First-principles data

* an O vacancy in a stack of monoclinic ZrO2(010) between TiN(001) electrodes with 5.5 more O per nm², 6.7 Å from the electrode's outer plane at interface 1, in the monoclinic ZrO2, at a site bonded to 3 Zr, 9.2×10¹³ per cm²: LAK (remark: one site in one model; a lone defect's would differ; not checked against measurements) ΔE_f at the gate-electrode Fermi level, O2 molecules as reference 5.70 eV, scavenging energy of this site's O into the electrode onto an inner N site, the displaced N moving towards or into the interface (negative if favorable) 5.01 eV, E_scav(O), this site → pre-existing V_N in the electrode (negative = exothermic) 0.97 eV, O transfer energy from this site to the nearer interface (negative = favourable) 3.84 eV
* Ti substituting for Hf in a stack of amorphous HfO2 sandwiched between TiN(001) electrodes, 2.1 Å from the electrode's outer plane at interface 1, at a site bonded to 1 N + 5 O, 8.6×10¹³ per cm²: r²SCAN (remark: one site in one model; not checked against measurements) formation energy at the electrode's Fermi level (against hcp Ti and hcp Hf) 0.75 eV
* O on N's site in a stack of amorphous HfO2 between TaN(001) electrodes, 4.5 Å inside the electrode from interface 1, at a site bonded to 6 Ta, 8.0×10¹³ per cm²: HSE (remark: one site in one model; not checked against measurements) defect formation energy at the electrode Fermi level, referenced to O2 and N2 molecules -0.72 eV
* F on O's site in a stack of amorphous Al2O3 between W(110) electrodes with 6.2 more O per nm², 1.8 Å from the electrode's outer plane at interface 1, at a site bonded to 1 Al + 3 W, 8.8×10¹³ per cm²: HSE (remark: one site in one model; the defect moves or rebonds away from this site; not checked against measurements) defect formation energy at the electrode Fermi level, referenced to F2 and O2 molecules 0.46 eV
* interstitial O in a stack of amorphous SiO2 between Mo(110) electrodes with 1.8 more O per nm², 1.4 Å from the electrode's outer plane at interface 2, 8.9×10¹³ per cm²: r²SCAN (remark: one site in one model; includes a wider rearrangement of the stack; not checked against measurements) ΔE_f at the gate-electrode Fermi level, O2 molecules as reference -4.23 eV
* oxygen interstitial in an amorphous SiO2 capacitor stack with TiN(001) electrodes and 1.7 additional O atoms per nm², 2.0 Å from the electrode's outer plane at interface 1, 8.6×10¹³ per cm²: HSE (remark: one site in one model; not checked against measurements) ΔE_f at the gate-electrode Fermi level, O2 molecules as reference -3.89 eV
* La on Hf's site in a stack of monoclinic HfO2(001) between TaC(001) electrodes, 8.4 Å from the electrode's outer plane at interface 1, in the monoclinic HfO2, at a site bonded to 7 O, 7.5×10¹³ per cm²: LAK (remark: one site in one model; not checked against measurements) formation energy at the electrode Fermi level, referenced to dhcp La and hcp Hf 0.26 eV
* O vacancy in an W(110)/monoclinic HfO2(010)/W(110) stack with 5.6 more O per nm², 6.5 Å from the electrode's outer plane at interface 1, in the monoclinic HfO2, at a site bonded to 3 Hf, 9.4×10¹³ per cm²: LAK (remark: one site in one model; not checked against measurements) ΔE_f at the gate-electrode Fermi level, O2 molecules as reference 6.68 eV, O scavenging energy with the electrode interior taking up this site's O interstitially (negative = energy gain) 7.33 eV, O transfer energy from this site to the nearer interface (negative = favourable) 2.77 eV